Simulation summary

Task: estimate the SevenNet-0 (machine-learned potential) result for AlIn5P3Sb3 in P3m1.
Answer: lowest zone-center optical phonon frequency (negative if imaginary) 19.01 1/cm

Q: What does DFT-r2SCAN give for Mo3RuCN in Imm2 (+1% uniaxial strain along [100])?
A: The ΔE vs. the undeformed cell is 1.672 meV/atom and the σ (uniaxial, tension positive) is 4.554 GPa.

Task: estimate the HISS result for TiMnIrGe in F-43m.
Answer: bulk modulus 253 GPa

Task: estimate the PET-MAD-S 1.6 (machine-learned potential) result for HgCu5 in P-62m.
Answer: cell volume per atom 13 Å³ per atom